{"compound": "bare Si(100), with buckled dimers (p(2×2))", "system": "reaction Ti(NMe2)4 → Ti(NMe2)3* + NMe2* (dissociative adsorption), 1.18 nm² cell", "method": "HSE06-D3(BJ)//r²SCAN+rVV10", "remark": "not checked against measurements", "adsorption energy before reaction (negative if bound) [eV]": -3.56, "reaction energy (from the separated reactants to the product) [eV]": -4.07, "reaction energy (from the separated reactants to the product, at the best site found) [eV]": -4.12}
{"compound": "silanol-terminated alpha-quartz SiO₂ (0001) surface, 9.7 OH nm⁻², all geminal", "system": "etch step (*O)2SiF(OH) + H2O(g) → (*O)SiF(OH)2 + *OH (H2O breaking the Si-O back bond), 1.44 nm² cell", "method": "ωB97M-V//r²SCAN+rVV10", "remark": "not checked against measurements", "adsorption energy before reaction (negative if bound) [eV]": -0.51, "reaction energy (from the separated reactants to the product) [eV]": -0.07, "reaction energy (from the separated reactants to the product, at the best site found) [eV]": -0.14}